Compound  Space group  Case  Functional  Remark  Result
C24H16  P21  -  rVV10  doubtful  hole conductivity effective mass (directional harmonic mean) 3.622 m0
I4 Na2 Pb1  No. 74  Imma ordered phase, 62% dissimilar pairs  DFT (PBEsol)  -  hole conductivity effective mass (directional harmonic mean) 0.148 m0; E − E(Cmmm ordering) 51.35 meV/atom
ordered Ba0.5Sr0.5Al2O4  No. 162  -  DFT (PBEsol)  -  hole conductivity effective mass (directional harmonic mean) 2.166 m0; Voigt–Reuss–Hill shear modulus 50.13 GPa; VRH Young's modulus 129.5 GPa; elastic tensor component C11 190.4 GPa; elastic tensor component C12 93.03 GPa
RaAg2SiSe4  I222  -  mBEEF  -  hole conductivity effective mass (directional harmonic mean) 0.405 m0
Al3 B2 N4 P1  No. 119  -  r2SCAN meta-GGA  doubtful  hole conductivity effective mass (directional harmonic mean) 0.474 m0
Ba1 O12 S4 Sc2  No. 2  -  mBEEF  -  hole conductivity effective mass (directional harmonic mean) 1.972 m0
F  Fmmm  at 4 GPa  DFT-LDA  -  hole conductivity effective mass (directional harmonic mean) 1.253 m0
ordered Hf0.5Zr0.5Mo2O8  No. 12  +3% uniaxial deformation along [100], cell otherwise fixed  r2SCAN meta-GGA  doubtful  hole conductivity effective mass (directional harmonic mean) 2.974 m0
Ge1 O3 Ti1  No. 99  under 16 GPa pressure  r2SCAN meta-GGA  -  hole conductivity effective mass (directional harmonic mean) 0.536 m0
1T-PtS2  No. 164  -  rev-vdW-DF2  doubtful: the gap is so narrow that the bands may be inverted  hole conductivity effective mass (directional harmonic mean) 0.609 m0
Rb2Li2ZrS4  P1  -  DFT (PBEsol)  doubtful  hole conductivity effective mass (directional harmonic mean) 4.206 m0
ordered In0.75Ga0.25VO4  No. 5  -  LDA+U  -  hole conductivity effective mass (directional harmonic mean) 1.286 m0